Crystal & Symmetry & Theory & Result \\
\hline
CoSbP & P2$_1$/c & DFT (r2SCAN) & splitting of the top two valence bands 0.56 eV \\
Zr$_4$MnIr$_3$ & I4/mmm & DFT (r2SCAN) & intensity reflection coefficient at 450 nm 44 %; intensity reflection coefficient at 550 nm 53 %; intensity reflection coefficient at 633 nm 59 %; intensity reflection coefficient at 650 nm 60 % \\
YRuGe & Pnma & DFT (r2SCAN) & electric field gradient V$_{zz}$ at Ge 5.64 ×10²¹ V/m²; asymmetry parameter of the electric field gradient at Ge 0.13; magnitude of e²qQ/h at the Ge site 26.7 MHz; highest Ge NQR frequency 4.45 MHz \\
CrSnSeF$_2$ & P4/mmm & DFT (r2SCAN) & volume magnetization μ$_{0M}$ 0.51 T; spin polarization at the Fermi level 94 % \\
Zn$_6$Ga$_5$Al & C2/m & DFT (r2SCAN) & electron occupation of the 3d subshell per zinc atom 9.9; zinc 3d band centre (filled states only, Fermi level at zero) -7.94 eV; electron occupation of the 4s subshell per gallium atom 1.4; gallium 4s band centre (filled states only, Fermi level at zero) -6.15 eV; electron occupation of the 4p subshell per gallium atom 2.6; gallium 4p band centre (filled states only, Fermi level at zero) -4.14 eV \\
Cs$_2$PuSe$_3$ & C2/c & r2SCAN+rVV10 & VBM-referenced center of mass of the occupied Se 4p partial DOS -1.48 eV \\
ZnAlAsS & R3m & DFT (r2SCAN) & E_above_hull 3 meV atom⁻¹; crystal binding energy relative to isolated atoms 3.52 eV per atom; mass density 3.89 g/cm3 \\
Sc$_2$MgHfAs$_4$ & P2/m & DFT (r2SCAN) & wavelength of the reflectance dip 400 nm; reflectance at the local minimum of the reflection spectrum 38 % \\
BaRhCu$_2$ & R3m & DFT (r2SCAN) & real part ε$_1$ of the complex permittivity for 633 nm light 2.3; imaginary permittivity ε″ at 633 nm 18 \\
Y$_2$Pd$_4$AlGe$_3$ & P-4m2 & DFT (r2SCAN) & elastic stiffness C11 177 GPa; elastic stiffness C12 79.7 GPa; elastic stiffness C13 116 GPa; elastic stiffness C33 170 GPa; elastic stiffness C44 47.1 GPa; elastic stiffness C66 33.8 GPa \\
YMnCuSi2 & I-4m2 & DFT (r2SCAN) & enthalpy of formation -0.6 eV per atom \\
ordered Sc$_{0.125}$Ga$_{0.875}$N & Cm & DFT (r2SCAN) & bulk-to-shear modulus ratio 1.97; speed of longitudinal sound waves 7.42 km/s; sound velocity v$_T$ (shear mode) 4.08 km/s; mean acoustic wave velocity 4.55 km/s; Debye temperature (Θ$_D$) 596 K; minimum lattice thermal conductivity 1.7 W/mK \\
TaMn$_2$Ni$_9$ & P4/mmm & DFT (r2SCAN) & shear modulus μ 102 GPa; E-modulus 263 GPa; ν 0.28; mass density 9.85 g/cm3; bulk modulus (K) 202 GPa; elastic anisotropy index Aᵁ 0.78 \\
NbON & C2/m & DFT (r2SCAN) & d$_{NN}$(Nb–O) 1.91 angstrom; d$_{NN}$(Nb–N) 1.97 angstrom \\
BaMgPtGe2 & I-4m2 & DFT (r2SCAN) & interband ε$_2$ at 3 eV 8.6; interband ε$_2$ at 5 eV 8.8 \\
CsPuMo$_2$O$_8$ & P-3m1 & hybrid DFT (HSE06) & calculated band gap 2.5 eV \\